First-principles data

Compound; System; Theory; Remark; Quadrupole coupling C_Q of ¹¹⁵In [MHz]; Field-gradient asymmetry η
low-density non-crystalline InGaZnO4 (mass density 5.24 g/cm³); "In atom (bonded to 5 O; 3.68 Å from the defect) at an O vacancy (charge 0; the missing O was bonded to 1 Ga and 2 Zn; nearest metals Ga at 1.6 Å, Zn at 1.7 Å, Zn at 2.1 Å, Zn at 2.9 Å and Ga at 3.0 Å)"; DFT (r2SCAN); "such values missed their lab check, which had only other elements; a learned potential made the glass; includes a lasting rearrangement of the glass"; 100; 0.88